hydroxylated (101) face of α-cristobalite SiO₂ with 4.9 OH nm⁻² present as single silanols, band of the symmetric C-H stretch of CH3 bonded to N (6 modes per cell) at the reacting site after the step Mg-O-H* + Hf(NMe2)4 → Mg-O-Hf(NMe2)3* + HNMe2 (earlier: MgCp2 binds at O-H and loses Cp as CpH, then H2O replaces the grafted group's Cp with OH, releasing CpH), cell area 1.6 nm²
functional: r²SCAN+rVV10
remark: not checked against measurements; the product may have lower forms
IR band intensity per simulation cell (electric field along the surface normal): 160 km/mol